crystal & symmetry & case & method & remark & surface energy [J/m²] \\
\hline
MnAu$_{6}$Ag$_{2}$ (100) & C2/m & 8.6-Å-thick slab & LDA & doubtful: it includes the strain energy of another functional's geometry & 1.70 \\